Calculated properties

Calculations on VS (vanadium monosulfide) (Cmcm, #63) with DFT-r2SCAN yield an elastic shear modulus of 66.2 GPa, an E of 162 GPa, a Poisson ratio (ν) of 0.22, a density of 4.40 g cm⁻³, a bulk modulus of elasticity of 95.8 GPa and a universal elastic anisotropy index of 0.77. When VS (phase not stated) is measured, the density is 4.89 g/cm³ (specific gravity).
Calculations on SrNb2O3(PO4)2 (R-3m, #166) with DFT-r2SCAN yield an average partial charge on strontium by Bader partitioning of 1.73 e, an average partial charge on niobium by Bader partitioning of 2.98 e, an average partial charge on phosphorus by Bader partitioning of 3.89 e and an average partial charge on oxygen by Bader partitioning of -1.41 e.
With r2SCAN+rVV10, we obtain for Ba3PbBr4F4 (P4mm, #99) an in-plane electron effective mass m*ab of 0.64 m_e and a me* along c of 1.9 m_e.
Calculations on Tl3CeBi2Se6 (C2/m, #12) with r2SCAN+rVV10 yield a Bader volume averaged over Tl sites of 30.8 Å^3, a Bader volume averaged over Ce sites of 21.6 Å^3, a Bader volume averaged over Bi sites of 24.0 Å^3 and a Bader volume averaged over Se sites of 33.0 Å^3.